Task: estimate the HSE06-D3(BJ)//r2SCAN+rVV10 result for the etch step (*CH2)2(*O)SiF + HF(g) + NH3(g) → (*CH2)(*O)SiF2 + *CH3 + NH3(g) (HF breaking the Si-C back bond, with NH3 as the proton's relay; CH2 in place of two of the site's O neighbours) on hydroxylated α-cristobalite SiO2(101) surface with a single-silanol density of 4.9 OH/nm² (in-plane supercell area: 1.63 nm2) (remark: r2SCAN+rVV10 missed its lab check on barriers; a higher saddle may lie on the way; the saddle covers only a later part of the step; the saddle covers only part of the step).
Answer: E_TS − E_products(ads) 1.61 eV